DFT results

* Ba2TaNbO6 in No. 225: r2SCAN n(O 2p) per atom summed over filled states 5.0, barycentre of the filled part of the O 2p band referenced to the Fermi energy -5.96 eV
* Ba12Pd5Ag in No. 12: r2SCAN+rVV10 nearest-neighbour Ba–Pd distance 3.14 Å, nearest-neighbour Ba–Ag distance 3.30 Å
* La2Rh3CuP4 in P-4m2: r2SCAN ε1 at 633 nm -0.45, imaginary part of the dielectric constant at a wavelength of 633 nm 10
* Li5ReO6 in No. 12: r2SCAN shifted to the HSE06 gap refractive index at 589 nm at 51° to the c axis 2.28, refractive index for 589 nm light polarised parallel to the b-axis 2.29, real part of the refractive index at 589 nm with the electric field 31° off the a axis 2.33
* Ti6Rh2N in No. 14: r2SCAN ε2 at 0.5 eV excluding the intraband (Drude) term 59, ε2 at 0.75 eV excluding the intraband (Drude) term 49, ε2 at 1 eV excluding the intraband (Drude) term 37, ε2 at 1.25 eV excluding the intraband (Drude) term 31, ε2 at 1.5 eV excluding the intraband (Drude) term 24, ε2 at 2 eV excluding the intraband (Drude) term 18
* Y2ScAlC in P4/mmm: r2SCAN fraction of incident sunlight absorbed by an opaque specimen 53 %, visible light transmission (VLT) through a 10 nm film 23 %, hyperbolic bandwidth 0.00 eV, mean ε2 over 800–2500 nm (interband only, no Drude term) 17
* CaAu2GeS4 in No. 23: r2SCAN+rVV10 principal EFG component Vzz at the Ca site -3.53 ×10²¹ V/m², electric field gradient asymmetry η at the calcium nucleus 0.17, magnitude of the Ca quadrupole coupling constant 3.48 MHz, maximum calcium nuclear quadrupole resonance (NQR) frequency 0.743 MHz, principal EFG component Vzz at the Ge site -0.57 ×10²¹ V/m², electric field gradient asymmetry η at the germanium nucleus 0.88
* RbAg2YCl6 in R3: r2SCAN+rVV10 average Bader volume of Rb 27.7 Å3, average Bader volume of Ag 19.9 Å3, average Bader volume of Y 14.2 Å3, average Bader volume of Cl 31.2 Å3
* C5H11NO5S in P-1: r2SCAN+rVV10 magnitude of the S quadrupole coupling constant 10.0 MHz, maximum sulfur nuclear quadrupole resonance (NQR) frequency 5.17 MHz
* Sr2Y3Sn4 in P21/c: r2SCAN electronic density of states N(EF) with SO coupling 0.23 per eV per atom
* La3AsTe6 in No. 36: HSE06 calculated Eg (direct) 1.17 eV, calculated band gap in the presence of spin-orbit coupling 0.98 eV, calculated lowest direct bandgap including spin-orbit interaction 1.11 eV
* C7H6AgNO2 in No. 33: r2SCAN+rVV10 principal EFG component Vzz at the Ag site -19.2 ×10²¹ V/m², electric field gradient asymmetry η at the silver nucleus 0.40, principal EFG component Vzz at the N site -4.67 ×10²¹ V/m², electric field gradient asymmetry η at the nitrogen nucleus 0.87, magnitude of the N quadrupole coupling constant 2.31 MHz, maximum nitrogen nuclear quadrupole resonance (NQR) frequency 2.23 MHz
* Hf2Pd3Zn in No. 99: r2SCAN DOS at EF 0.38 per eV per atom
* hexagonal pentamolybdenum trisilicide: r2SCAN (remark: metallic, and in good metals electrons carry most of the heat) Wiedemann–Franz electronic thermal conductivity at 300 K 10 W/mK, B/G 2.00, speed of sound (longitudinal) 7.17 km/s, transverse speed of sound 3.92 km/s, average acoustic velocity 4.38 km/s, Debye temperature 535 K, minimum lattice thermal conductivity κ_min 1.4 W/mK; vs experiment: Mo5Si3 (I4/mcm): Debye temperature 521 K
* Sr2NiGa2 in No. 12: r2SCAN L* 79, color coordinate a* 1, yellowness (b*) 6, C*ab 6
* Zr6GaC4 in Cmcm: r2SCAN calculated band-gap energy 0.0 eV